r²SCAN predicts that Sc2Pd5Sn (#55) has an atomic volume of 16.7 Å³ per atom.